Calculated properties

compound	space group	case	functional	remark	result
copper dialuminide	I4/mcm	vacancy-assisted Li migration, on Al's site, paired with a vacancy of Al	PBEsol on r2SCAN geometries	not checked against measurements	solute–vacancy binding energy (positive = attractive) 0.52 eV
S at the coincidence interface of Ru(0001) with β-Si3N4(0001)	-	substituting for Ru 0.9 Å from the interface plane, one solute atom per 1.58 nm², matched at 25:3 surface cells, rotated by 30°, Si3N4 strained by 2.6% and 2.6%	r2SCAN meta-GGA	not checked against measurements; an idealized interface, with no sites tried inside the Si3N4	dopant or impurity segregation energy, bulk Ru substitutional site as zero (negative if trapped) -1.35 eV
BCl3 adsorbed on TiN(111), with a full layer of NH in the places of the next N	-	coverage 1.08 per nm², intact	rev-vdW-DF2	an idealized termination	shortest bond length between an B atom of the adsorbate and an N atom of the surface 1.54 Å
iridium	Fm-3m	interstitial nitrogen paired with off-centre substitutional oxygen on the iridium site, 108-site supercell, 3.11 Å apart, sharing no host neighbours, N beside 4 Ir, O beside 3 Ir	RPBE on rescaled r2SCAN geometries	not checked against measurements; may include binding to the vacancy beside O; the interaction reaches far, so further shells and periodic images may matter	pair binding energy (positive when binding is favorable) 0.349 eV
gas-phase reaction Mo(iPr-amd)3 + NH3 → Mo(NH2)(iPr-amd)2 + HiPr-amd	-	iPr-amd: N,N'-diisopropylacetamidinato	r2SCAN-D4//PBE0-D3(BJ)	not checked against measurements; the saddle lies below the separated products; the barrier from the reactants' complex may be much higher	ΔH‡ (298 K), one step, relative to separated reactants 5.9 kJ mol⁻¹
zinc(II) oxide	-	H at an interstitial site complexed with Cu substituting for Zn, in its lowest form at each charge	HSE06 hybrid DFT	not checked against measurements	thermodynamic transition level ε(+1/0) relative to the valence band maximum at a hydrostatic volumetric strain of -1.5% 1.703 eV; thermodynamic transition level ε(+1/0) relative to the valence band maximum at a hydrostatic volumetric strain of +1.5% 1.737 eV; CTL (+1/0) referenced to the valence band edge, +2% in-plane biaxial strain on (001) 1.819 eV; thermodynamic transition level (+1/0) relative to the valence band maximum, uniaxial stress along [100] giving -1% strain, energetically preferred orientation 1.687 eV; thermodynamic transition level (+1/0) relative to the valence band maximum, uniaxial stress along [100] giving +1% strain, energetically preferred orientation 1.716 eV
a-Al2O3 (7.2 OH/nm²)	-	reaction O-H* + CoCp2 → O-Co(C5H5)* + CpH (CoCp2 = bis(cyclopentadienyl)cobalt), 1.11 nm² cell	optB88-vdW//r2SCAN+rVV10	not checked against measurements; one patch of a glass that a learned potential made; the slab has a lower form	reaction energy from the separated reactants to the adsorbed products -0.21 eV
acetone adsorbed on Si0.5Ge0.5(100)-(2×1), with one H on each dimer atom	-	coverage 0.82 per nm², intact	HSE06-D3//r2SCAN+rVV10	not checked against measurements; one random arrangement of the alloy; at best metastable, as a reacted form is lower in r2SCAN+rVV10	E_ad (negative values indicate attraction to the surface) -0.39 eV
amorphous MoO3 with an OH density of 4.1 nm⁻², as a model of native Mo oxide	-	reaction O-[C3H9Si]* + HfCl4 → O-HfCl3* + [C3H9Si]Cl at a full inhibitor layer of (dimethylamino)trimethylsilane (bound by SiMe3(NMe2) + H* → SiC3H9* + C2H7N; 2.7 per nm²), 1.46 nm² cell, gas at 10 Pa	transition-state theory on rev-vdW-DF2//r2SCAN+rVV10	not checked against measurements; an unconfirmed saddle; one patch of a glass that a learned potential made; with estimated vibrations	common logarithm of the net per-site reaction rate in s⁻¹ at 150 °C, competition from other reactions ignored -9.3; common logarithm of the net per-site reaction rate in s⁻¹ at 250 °C, competition from other reactions ignored -7.7; common logarithm of the net per-site reaction rate in s⁻¹ at 350 °C, competition from other reactions ignored -6.6
clean tungsten (110) surface	-	reaction MoOCl4 → MoOCl3* + Cl* at a full inhibitor layer of butanal (bound by butanal → C4H7O* + ½ H2; 4.0 per nm²), less one molecule per cell,, 1.48 nm² cell, gas at 10 Pa	transition-state theory on rev-vdW-DF2//r2SCAN+rVV10	not checked against measurements; from a constrained structure, not a true saddle; the inhibitors move aside, over an unknown barrier; the product can fall back, so it assumes a further step that takes 1 s; with estimated vibrations	common logarithm of the net per-site reaction rate in s⁻¹ at 250 °C, competition from other reactions ignored 1.4; common logarithm of the net per-site reaction rate in s⁻¹ at 400 °C, competition from other reactions ignored 1.1; common logarithm of the net per-site reaction rate in s⁻¹ at 550 °C, competition from other reactions ignored 0.9
CH3C(CH)CH3 adsorbed on Ni(111)	-	-	rev-vdW-DF2	-	closest C(ads)–Ni(surf) contact 1.90 Å; closest H(ads)–Ni(surf) contact 1.72 Å; r(C–H) within the adsorbate 1.17 Å; maximum C–C bond distance in the adsorbate 1.51 Å
clean m-HfO2(-111)	-	surface Hf atom (bonded to 6 O, and to F of the adsorbate; 0.9 Å below the adsorbate-free surface's top heavy atom; one of 2 alike) beside reacted hexafluorobutadiene (split into C4F5 (on Hf and O) and F (on Hf)), coverage 0.76 per nm²	r2SCAN+rVV10	other products may be lower	d_min(Hf–O) 2.10 Å; longest Hf–O bond length 2.34 Å; length of the Hf-F bond to the adsorbed species 1.93 Å
gaseous Mo(allyl)3⁺	-	cation of: tris(allyl)molybdenum	ωB97M-V//ωB97X-D3(BJ)	a ground state's spin is unsure	multiplicity of the most stable spin state 1
aqueous Si-O bond rupture in the Si(NH2)3-OSiH3 cluster model of Si oxynitride with HF as the etching species	-	3 further explicit waters, etchant at 1 mol/L, associative path	ωB97M-V/SMD//B3LYP-D4	this method missed its lab check	Gibbs energy change ΔG for forming the prereaction complex from the separated reactants at 25 °C 6.4 kJ mol⁻¹; relative Gibbs energy of TS1 (Si-O bond forming and H transfer, 25 °C, separated reactants taken as zero) 30.6 kJ mol⁻¹; free energy of intermediate 1 (adduct) at 25 °C with respect to the separated reactants -7.5 kJ mol⁻¹; ΔG‡ of TS2 (2 H transfers) measured from the separated reactants at 25 °C -4.6 kJ mol⁻¹; second-intermediate free energy referenced to the free reactants (adduct, 25 °C) -59.1 kJ mol⁻¹; Gibbs free energy of TS3 (Si-F bond formation) relative to the separated reactants at 25 °C -15.0 kJ mol⁻¹
gaseous CaCl2	-	name: calcium dichloride	ωB97M-V without VV10//ωB97X-D3(BJ)	not checked against measurements	electronic contribution to the mean static polarizability 8.38 Å³
C2H4* on Si-terminated IrSi(011) (setting with b < a < c)	-	-	rev-vdW-DF2	this method missed its lab check on binding energies	harmonic Gibbs free energy of adsorption at 10 Pa and 200 °C 0.11 eV; harmonic Gibbs free energy of adsorption at 10 Pa and 300 °C 0.37 eV; harmonic Gibbs free energy of adsorption at 10 Pa and 400 °C 0.62 eV
a-In-Zn-O (cation ratio In:Zn = 1:3)	-	Zn atom (bonded to 4 O; 3.64 Å from the defect) at an O vacancy (charge 0; the missing O was bonded to 1 In and 3 Zn; nearest metals Zn at 1.4 Å, Zn at 1.8 Å, In at 2.0 Å, Zn at 2.5 Å and Zn at 3.1 Å)	r2SCAN meta-GGA	not checked against measurements; a learned potential made the glass; the structure isn't a minimum in HSE06; with the core hole its sign may differ	initial-state chemical shift of the Zn 1s binding energy from its mean in the defect-free film -0.10 eV; initial-state Zn 1s core-level binding energy shift relative to the same atom in the defect-free structure -0.10 eV
loss of one In atom from In(SiH3) to give SiH3 in the gas phase	-	-	r2SCAN-D4//ωB97X-D3(BJ)	not checked against measurements	BDE at 0 K 1.92 eV
180° DW on (110) in o-ZrO2 (Pca21)	-	with the tetragonal pattern reversed and the polar layers in register	r2SCAN meta-GGA	not checked against measurements	domain wall energy per unit area 172.3 mJ/m²; wall-migration energy barrier for a single step of the entire wall, with O moving across the cation plane 38.3 mJ/m²; ΔP_wall, oxygen crossing the cation plane 135.9 μC cm⁻²
the gas-phase dissociation PbF → Pb + F	-	-	ωB97M-V//ωB97X-D3(BJ)	not checked against measurements; an atom's spin-orbit lowering may be too small	BDE at 0 K 4.13 eV
a-Hf2Si2O5N2	-	reaction Hf-N + HF → Hf-F + H-N of one molecule with one Hf-N bond, at one 2.09 Å bond picked for a low transition state, with the attacked Hf bonded to 3 O and 3 N, and the leaving N to 1 Si and 2 Hf at angles of 111° and 122° to the bond	PBE0-D3(BJ) on r2SCAN+rVV10 geometries	a learned potential made the glass; the molecule falls apart with no barrier; the attacked bond doesn't fully break	calculated product-state energy gap of the cell at the Gamma point 5.02 eV
antiparallel PtS2/H-MoTe2 heterobilayer with AbA BaC stacking (PtS2 on top)	-	sites lettered from the bottom, anions in capitals, strained to a common lattice	DFT-LDA	not checked against measurements	vdW gap d_vdW (atomic plane to atomic plane) 3.035 Å; dipole potential step (upper vacuum relative to lower vacuum) -338.2 mV; interlayer shear mode (SM) frequency for rigid layers 18.7 cm^-1; wavenumber of the rigid-layer breathing mode 30.8 cm^-1
cobalt	P6_3/mmc	freestanding (10-10) thin film (t = 0.64 nm), 6 atomic layers, both faces Co-terminated and cut 0.71 Å above the next layer	r2SCAN on rescaled PBEsol geometries	not checked against measurements	E − E_bulk per atom at 0 K 0.485 eV/atom; energy relative to bulk, normalised to the nominal surface area (T = 0 K) 2.35 J m-2
anatase TiO2 with 2 Al for Ti and 1 O vacancy in 8 formula units	-	lowest arrangement found, (001) film at 0% biaxial strain, space group P-1	HSE06 on r2SCAN+rVV10 geometries	not checked against measurements; the anatase cell is partly reconstructed	calculated E_g 4.4 eV
isolated neutral K–Cr atom pair	-	lowest electronic state found, spin-unrestricted	scalar-relativistic LDA	unlike r2SCAN's	net unpaired electron count at an internuclear distance of 1.5 Å 3
amorphous SiO2 with 4.1 OH per nm²	-	reaction O-[C4H12NSi]* + Ti(NMe2)4 → O-Ti(NMe2)3* + [C4H12NSi]NMe2 (Ti(NMe2)4 = tetrakis(dimethylamido)titanium) at a full inhibitor layer of bis(dimethylamino)dimethylsilane (bound by SiMe2(NMe2)2 + H* → SiC4H12N* + C2H7N; 2.1 per nm²), less one molecule per cell,, 1.45 nm² cell, gas at 10 Pa	transition-state theory on rev-vdW-DF2//r2SCAN+rVV10	not checked against measurements; a higher saddle may lie on the way; an unconfirmed saddle; one patch of a glass that a learned potential made; the reference layer relaxed to a lower form; the slab has a lower form; with estimated vibrations	common logarithm of the net per-site reaction rate in s⁻¹ at 150 °C, competition from other reactions ignored -14.5; common logarithm of the net per-site reaction rate in s⁻¹ at 250 °C, competition from other reactions ignored -12.4; common logarithm of the net per-site reaction rate in s⁻¹ at 350 °C, competition from other reactions ignored -10.9
ZrO2 in the tetragonal P42/nmc structure with Co replacing 6.25% of the cations, charge-balanced by vacancies on 3.12% of the O sites	-	stress-free, one quasi-random Zr30Co2O62 cell	r2SCAN meta-GGA	not checked against measurements	mean electronic dielectric constant 5.03
the reaction CH3OH* → CH3* + OH* on Mo(110) precovered with 7.1 F per nm²	-	1.12 nm² cell	harmonic transition-state theory on optB88-vdW//rev-vdW-DF2	the same calculation in rev-vdW-DF2 missed its lab check on clean surfaces' barriers; the barrier may be too high, as the path starts above the reactants' lowest state; the layer rearranges into a higher form than its reference, and a lower one may exist	log10 k_fwd (s⁻¹) at 200 °C 1.4; log10 k_fwd (s⁻¹) at 300 °C 3.7; log10 k_fwd (s⁻¹) at 400 °C 5.3; decadic logarithm of the reactive sticking coefficient at 300 °C in the absence of blocking by the layer -5.7
the reaction 2 Ni(CO)4(g) + SiH4(g) → Ni2Si(s) + 8 CO(g) + 2 H2(g)	-	-	CCSD(T) with measured sublimation enthalpies and rev-vdW-DF2's formation energy of the solid	-	ΔH(298 K) of reaction 1.79 eV
*CH3 → *CH2 + *H over Ru(10-11)	-	-	r2SCAN+rVV10//rev-vdW-DF2	not checked against measurements	surface reaction energy ΔE, each adsorbate in its own cell -0.34 eV
polar orthorhombic Hf0.5Zr0.5O2 (space group Pca2_1) with 6.25% of the cations replaced by Ga and 6.25% by Ta	-	stress-free, one quasi-random Hf14Zr14Ga2Ta2O64 cell, uniform polarization reversal with the polar and spacer layers swapping roles	DFT (PBEsol)	the same calculation in r2SCAN+rVV10 missed its lab check; another path to the same state is lower; real films switch at far lower fields	intrinsic E_c from the steepest slope of the path (forward) 12.4 MV/cm; E_c (intrinsic, max. path slope, backward) 11.1 MV/cm
isolated neutral Zr–Sb atom pair	-	lowest electronic state found, relative to the separate atoms	scalar-relativistic LDA	not checked against measurements	energy relative to the separated atoms at R = 0.8 Å 594.3 eV; energy relative to the separated atoms at R = 0.9 Å 369.0 eV; energy relative to the separated atoms at R = 1 Å 239.1 eV; energy relative to the separated atoms at R = 1.1 Å 159.1 eV; energy relative to the separated atoms at R = 1.2 Å 107.0 eV; energy relative to the separated atoms at R = 1.3 Å 71.51 eV